r2SCAN+rVV10 predicts that Nb2PbC (niobium lead carbide) (No. 194) has an enthalpy of formation of -0.40 eV per atom. GGA-PBEsol gives the Ba-Ca-La-Rh compound BaCaLa2Rh (No. 123) an enthalpy of formation of -0.23 eV per atom. PET-MAD-S 1.6 (machine-learned potential) predicts that AlGa3Te4 (aluminum gallium telluride) (No. 221) has an enthalpy of formation of -0.26 eV per atom. BEEF-vdW predicts that the Sr-Mg-Al-In compound Sr2MgAlIn2 (No. 8) (remark: doubtful: it includes the strain energy of another functional's geometry) has an enthalpy of formation of -0.31 eV per atom. RPA@PBEsol predicts that the Ni-Rh-Al compound Ni2RhAl (No. 123) (remark: doubtful: it includes the strain energy of another functional's geometry) has an enthalpy of formation of -0.43 eV per atom. r²SCAN gives SnPbSi2O8 (C2/m) an enthalpy of formation of -2.00 eV per atom. MS-B86bl gives SrYSi (strontium yttrium silicide) (No. 129) (remark: doubtful: it includes the strain energy of another functional's geometry) an enthalpy of formation of -0.39 eV per atom. r²SCAN gives K3Hf2ZrTe6 (potassium hafnium zirconium telluride) (No. 8) an enthalpy of formation of -1.08 eV per atom. HSE predicts that CaPbO2S (No. 99) (remark: doubtful: it includes the strain energy of another functional's geometry) has an enthalpy of formation of -1.52 eV per atom. DFT-LDA predicts that CsAgBr2 (cesium silver bromide) (No. 166) has an enthalpy of formation of -1.20 eV per atom. MACE-MPA-0 (machine-learned potential) gives the W-Mo-Ni compound WMoNi2 (No. 6) an enthalpy of formation of -0.01 eV per atom. HSE predicts that LuGeS (P4/nmm) has an enthalpy of formation of -1.39 eV per atom. GGA-PBEsol gives SrAu2 (Fd-3m) an enthalpy of formation of -0.58 eV per atom. GGA-PBEsol gives Ba3STe2 (No. 164) an enthalpy of formation of -1.87 eV per atom. r²SCAN predicts that AgIr2CuAl4 (P4mm) has an enthalpy of formation of -0.56 eV per atom. GGA-PBEsol gives InAlAsP (No. 59) (remark: doubtful: the cells may differ in a second way, such as a distortion that only some of them made, so their differences needn't come from the stated change) an enthalpy of formation of -0.15 eV per atom.